- rhombohedral In₂Po₂Te (R3m, No. 160): r2SCAN+rVV10 theoretical band gap 0.11 eV
- hexagonal AlBe₃LiO₅ (P6₃mc, No. 186): HSE06 hybrid DFT theoretical band gap 9.15 eV
- orthorhombic Li₆AsF₃ (Cmcm, No. 63): HSE06 hybrid DFT theoretical band gap 2.94 eV
- wurtzite MnO (P63mc): r2SCAN+rVV10 theoretical band gap 0.59 eV [experiment: MnO (Fm-3m): band gap = 3.6 eV (298 K)]
- tetragonal CrLiS₂ (I4₁/amd, No. 141): HSE06 hybrid DFT theoretical band gap 1.64 eV
- tetragonal beryllium carbonate (P4₁22, No. 91): DFT (PBE) theoretical band gap 6.05 eV
- monoclinic CdAgF₄ (C2/m, No. 12): r2SCAN meta-GGA theoretical band gap 1.24 eV
- tetragonal LiNaS (P4/nmm, No. 129): DD-r2SCANH theoretical band gap 5.50 eV
- orthorhombic Ti₃Sb (Cmcm, No. 63): DFT (PBE) theoretical band gap 0.00 eV [experiment: Ti3Sb (A15, Pm-3n): band gap = 0 eV (a metal, no gap)]
- K3Cu3Sb2 (R-3m): HSE06 hybrid DFT theoretical band gap 1.82 eV
- cubic PdTl₂Br₆ (Fm3̄m, No. 225): HSE06 hybrid DFT theoretical band gap 1.17 eV
- NaLi2P (Fm-3m): r2SCAN+rVV10 theoretical band gap 1.93 eV